Simulation summary

Crystal	Symmetry	System	Functional	Remark	Result
rutile GeO$_{2}$	-	Ru substituting for Ge ($\mathrm{Ru_{Ge}}$), net spin 2 μB at charge 0 and 1 μB at charge -1	DD-r2SCAN	such barriers missed their lab check, and real ones can be far lower	classical capture barrier from the configuration-coordinate curves (electron capture at charge 0) 0.19 eV; Marcus capture barrier (electron capture at charge 0) 0.18 eV; classical capture barrier from the configuration-coordinate curves (hole capture at charge -1) 2.34 eV; Marcus capture barrier (hole capture at charge -1) 2.29 eV
antiferrodistortive SrTiO$_{3}$	-	Ag substituting for Ti ($\mathrm{Ag_{Ti}}$), net spin 1 μB at charge -2 and 0 μB at charge -3	HSE06	depends on the cell's size; may include a distortion of the host itself; such barriers missed their lab check, and real ones can be far lower	classical capture barrier from the configuration-coordinate curves (electron capture at charge -2) 0.01 eV; Marcus capture barrier (electron capture at charge -2) 0.00 eV; Marcus capture barrier (hole capture at charge -3) 0.29 eV
zinc-blende ZnSe	F-43m	P on Se's site, net spin 1 μB at charge 0 and 0 μB at charge -1	DD-r2SCAN	from an extrapolated curve; such barriers missed their lab check, and real ones can be far lower	classical capture barrier from the configuration-coordinate curves (hole capture at charge -1) 0.11 eV; Marcus capture barrier (hole capture at charge -1) 0.02 eV
ZnO	-	Ru substituting for Zn ($\mathrm{Ru_{Zn}}$), net spin 1 μB at charge +3 and 0 μB at charge +2	r2SCAN	one charge would lose its carrier to a band; such barriers missed their lab check, and real ones can be far lower	classical capture barrier from the configuration-coordinate curves (hole capture at charge +2) 0.36 eV
monoclinic InGaZnO$_{4}$	P2/m	pair made of Si substituting for Ga and a Zn-on-Ga antisite ($\mathrm{Si_{Ga}}$–$\mathrm{Zn_{Ga}}$), with its cations ordered, net spin 1 μB at charge +1 and 0 μB at charge 0	DD-r2SCAN	the carrier changes its orbital on the way; such barriers missed their lab check, and real ones can be far lower	classical capture barrier from the configuration-coordinate curves (electron capture at charge +1) 0.63 eV; Marcus capture barrier (electron capture at charge +1) 0.95 eV; Marcus capture barrier (hole capture at charge 0) 0.00 eV
α-quartz SiO2	P3221	P on Si's site next to a vacancy of Si, net spin 0 μB at charge -1 and 1 μB at charge -2	DD-r2SCAN	a lower electronic state was found; one charge is never the lowest (negative U); one vibration describes it poorly; such barriers missed their lab check, and real ones can be far lower	classical capture barrier from the configuration-coordinate curves (electron capture at charge -1) 0.08 eV; Marcus capture barrier (electron capture at charge -1) 0.07 eV
monoclinic HfO$_{2}$	P2$_{1}$/c	pair made of N substituting for O and an O vacancy ($\mathrm{N_{O}}$–$\mathrm{V_{O}}$), on the O site with 4 Hf neighbours at a mean 2.20 Å and the O site with 3 Hf neighbours at a mean 2.08 Å, net spin 1 μB at charge +2 and 0 μB at charge +1, in a metastable form at charge +2	DD-r2SCAN	one charge is never the lowest (negative U); the host also self-traps holes; from an extrapolated curve; such barriers missed their lab check, and real ones can be far lower	classical capture barrier from the configuration-coordinate curves (hole capture at charge +1) 0.00 eV
GaAs	-	pair made of Cu substituting for Ga and H at an interstitial site ($\mathrm{Cu_{Ga}}$–$\mathrm{H_{i}}$), net spin 1 μB at charge 0 and 0 μB at charge -1	DD-r2SCAN	such barriers missed their lab check, and real ones can be far lower	classical capture barrier from the configuration-coordinate curves (electron capture at charge 0) 2.29 eV; Marcus capture barrier (hole capture at charge -1) 0.11 eV
α-Al2O3	R-3c	Sn on Al's site, net spin 0 μB at charge +1 and 1 μB at charge 0	HSE06	one charge is never the lowest (negative U); from an extrapolated curve; such barriers missed their lab check, and real ones can be far lower	classical capture barrier from the configuration-coordinate curves (electron capture at charge +1) 0.03 eV
GaSb	-	Ti substituting for Ga ($\mathrm{Ti_{Ga}}$), net spin 1 μB at charge 0 and 2 μB at charge -1	r2SCAN	such barriers missed their lab check, and real ones can be far lower	classical capture barrier from the configuration-coordinate curves (electron capture at charge 0) 0.00 eV; Marcus capture barrier (electron capture at charge 0) 0.00 eV; Marcus capture barrier (hole capture at charge -1) 0.70 eV
cubic Sc2O3	Ia-3	Mg on Sc's site, on the Sc site with 6 O neighbours at a mean 2.12 Å, net spin 1 μB at charge 0 and 0 μB at charge -1, in a metastable form at charge -1	HISS	the same atoms are lower as another defect; the carrier changes its orbital on the way; from an extrapolated curve; such barriers missed their lab check, and real ones can be far lower	classical capture barrier from the configuration-coordinate curves (hole capture at charge -1) 0.00 eV
GaN	-	pair made of In substituting for Ga and a Ga vacancy ($\mathrm{In_{Ga}}$–$\mathrm{V_{Ga}}$), net spin 2 μB at charge -1 and 1 μB at charge -2, in a metastable form at charge -2	r2SCAN	the carrier moves to other atoms on the way, and a lower barrier may exist; such barriers missed their lab check, and real ones can be far lower	classical capture barrier from the configuration-coordinate curves (electron capture at charge -1) 0.46 eV; Marcus capture barrier (electron capture at charge -1) 0.25 eV
MgO	-	C substituting for O ($\mathrm{C_{O}}$), net spin 1 μB at charge +3 and 2 μB at charge +2, in a metastable form at charge +2	DD-r2SCAN	it has rearranged away from the named sites; one charge is never the lowest (negative U); from an extrapolated curve; such barriers missed their lab check, and real ones can be far lower	classical capture barrier from the configuration-coordinate curves (electron capture at charge +3) 0.70 eV
zircon-type HfSiO$_{4}$	-	Zn substituting for Hf ($\mathrm{Zn_{Hf}}$), net spin 0 μB at charge 0 and 1 μB at charge -1, in a metastable form at charge -1	HSE06	a lower electronic state was found; one charge is never the lowest (negative U); one vibration describes it poorly; such barriers missed their lab check, and real ones can be far lower	classical capture barrier from the configuration-coordinate curves (hole capture at charge -1) 0.45 eV
c-In$_{2}$O$_{3}$	-	Tc substituting for In ($\mathrm{Tc_{In}}$), on the In site with 6 O neighbours at a mean 2.19 Å, net spin 2 μB at charge +2 and 3 μB at charge +1, in a metastable form at charge +1	HISS	such barriers missed their lab check, and real ones can be far lower	classical capture barrier from the configuration-coordinate curves (electron capture at charge +2) 0.02 eV; Marcus capture barrier (electron capture at charge +2) 0.04 eV
AlN	-	pair made of Zn substituting for Al and H at an interstitial site ($\mathrm{Zn_{Al}}$–$\mathrm{H_{i}}$), net spin 1 μB at charge -1 and 0 μB at charge -2	r2SCAN	one charge is never the lowest (negative U); the pair isn't bound at some charges; such barriers missed their lab check, and real ones can be far lower	classical capture barrier from the configuration-coordinate curves (electron capture at charge -1) 0.19 eV; Marcus capture barrier (electron capture at charge -1) 0.33 eV; Marcus capture barrier (hole capture at charge -2) 0.23 eV
β-Ga$_{2}$O$_{3}$	-	pair made of Mg substituting for Ga and a Ga vacancy ($\mathrm{Mg_{Ga}}$–$\mathrm{V_{Ga}}$), on the Ga site with 4 O neighbours at a mean 1.84 Å and the Ga site with 6 O neighbours at a mean 2.00 Å, net spin 2 μB at charge -2 and 1 μB at charge -3, in a metastable form at charge -2	r2SCAN	the pair isn't bound at some charges; an unsure charge correction; the host also self-traps holes; its two charges lie on unlike sites; from an extrapolated curve; such barriers missed their lab check, and real ones can be far lower	classical capture barrier from the configuration-coordinate curves (hole capture at charge -3) 0.18 eV
3C-SiC	F-43m	interstitial N, net spin 1 μB at charge +2 and 0 μB at charge +1	HSE06	the spin is unsure; such barriers missed their lab check, and real ones can be far lower	classical capture barrier from the configuration-coordinate curves (electron capture at charge +2) 0.93 eV; Marcus capture barrier (electron capture at charge +2) 0.81 eV; classical capture barrier from the configuration-coordinate curves (hole capture at charge +1) 0.00 eV; Marcus capture barrier (hole capture at charge +1) 0.01 eV
β-Si$_{3}$N$_{4}$	-	pair made of Mg substituting for Si and a Si-on-N antisite ($\mathrm{Mg_{Si}}$–$\mathrm{Si_{N}}$), on the N site with 3 Si neighbours at a mean 1.73 Å, net spin 0 μB at charge +1 and 1 μB at charge 0	HSE06	such barriers missed their lab check, and real ones can be far lower	classical capture barrier from the configuration-coordinate curves (electron capture at charge +1) 1.08 eV; Marcus capture barrier (electron capture at charge +1) 0.80 eV; classical capture barrier from the configuration-coordinate curves (hole capture at charge 0) 1.59 eV; Marcus capture barrier (hole capture at charge 0) 1.08 eV
anatase (TiO$_{2}$)	-	Zn substituting for Ti ($\mathrm{Zn_{Ti}}$), net spin 2 μB at charge +2 and 1 μB at charge +1	DD-r2SCAN	the same atoms are lower as another defect; the host also self-traps holes; from an extrapolated curve; such barriers missed their lab check, and real ones can be far lower	classical capture barrier from the configuration-coordinate curves (hole capture at charge +1) 0.05 eV; Marcus capture barrier (hole capture at charge +1) 0.06 eV
ordered Hf$_{0.5}$Zr$_{0.5}$O$_{2}$	Pc	pair made of Sc substituting for Hf and an O vacancy ($\mathrm{Sc_{Hf}}$–$\mathrm{V_{O}}$), on the O site with 2 Hf + 1 Zr neighbours at a mean 2.11 Å, net spin 1 μB at charge -2 and 0 μB at charge -3, in a metastable form at charge -2	DD-r2SCAN	the pair isn't bound at some charges; such barriers missed their lab check, and real ones can be far lower	classical capture barrier from the configuration-coordinate curves (electron capture at charge -2) 0.01 eV; Marcus capture barrier (electron capture at charge -2) 0.01 eV
Si	-	Tc on a lattice site ($\mathrm{Tc_{Si}}$), net spin 1 μB at charge 0 and 0 μB at charge -1	HISS	from an extrapolated curve; such barriers missed their lab check, and real ones can be far lower	classical capture barrier from the configuration-coordinate curves (hole capture at charge -1) 2.02 eV
zinc-blende InP	F-43m	Ag on In's site, net spin 1 μB at charge -1 and 0 μB at charge -2	HISS	from an extrapolated curve; such barriers missed their lab check, and real ones can be far lower	classical capture barrier from the configuration-coordinate curves (hole capture at charge -2) 0.70 eV
Ge	-	pair made of N on a lattice site and O at an interstitial site ($\mathrm{N_{Ge}}$–$\mathrm{O_{i}}$), net spin 1 μB at charge 0 and 0 μB at charge -1	HISS	from an extrapolated curve; such barriers missed their lab check, and real ones can be far lower	classical capture barrier from the configuration-coordinate curves (electron capture at charge 0) 0.02 eV; classical capture barrier from the configuration-coordinate curves (hole capture at charge -1) 0.02 eV
monoclinic ZrO$_{2}$	-	Ba substituting for Zr ($\mathrm{Ba_{Zr}}$), net spin 1 μB at charge +1 and 0 μB at charge 0	r2SCAN	the same atoms are lower as another defect; the host also self-traps holes; from an extrapolated curve; such barriers missed their lab check, and real ones can be far lower	classical capture barrier from the configuration-coordinate curves (hole capture at charge 0) 0.14 eV; Marcus capture barrier (hole capture at charge 0) 0.18 eV
zircon-type ZrSiO$_{4}$	-	Al substituting for Si ($\mathrm{Al_{Si}}$), net spin 1 μB at charge 0 and 0 μB at charge -1	r2SCAN	the same atoms are lower as another defect; from an extrapolated curve; such barriers missed their lab check, and real ones can be far lower	classical capture barrier from the configuration-coordinate curves (hole capture at charge -1) 0.04 eV; Marcus capture barrier (hole capture at charge -1) 0.05 eV
wurtzite BeO	-	Be vacancy ($\mathrm{V_{Be}}$), net spin 1 μB at charge -1 and 0 μB at charge -2	r2SCAN	the carrier changes its orbital on the way; from an extrapolated curve; such barriers missed their lab check, and real ones can be far lower	classical capture barrier from the configuration-coordinate curves (hole capture at charge -2) 0.58 eV
hexagonal La$_{2}$O$_{3}$	-	interstitial O ($\mathrm{O_{i}}$), net spin 1 μB at charge +1 and 0 μB at charge 0	r2SCAN	one charge is never the lowest (negative U); one charge would lose its carrier to a band; the host also self-traps holes; from an extrapolated curve; such barriers missed their lab check, and real ones can be far lower	classical capture barrier from the configuration-coordinate curves (hole capture at charge 0) 0.17 eV; Marcus capture barrier (hole capture at charge 0) 0.18 eV
molybdenite (MoS$_{2}$)	P6$_{3}$/mmc	C substituting for S ($\mathrm{C_{S}}$), net spin 0 μB at charge 0 and 1 μB at charge -1	HISS	such barriers missed their lab check, and real ones can be far lower	classical capture barrier from the configuration-coordinate curves (hole capture at charge -1) 0.87 eV
rutile SnO2	P42/mnm	Hg on Sn's site, net spin 1 μB at charge +1 and 2 μB at charge 0	HSE06	such barriers missed their lab check, and real ones can be far lower	classical capture barrier from the configuration-coordinate curves (electron capture at charge +1) 0.39 eV; Marcus capture barrier (electron capture at charge +1) 0.59 eV; classical capture barrier from the configuration-coordinate curves (hole capture at charge 0) 0.02 eV; Marcus capture barrier (hole capture at charge 0) 0.03 eV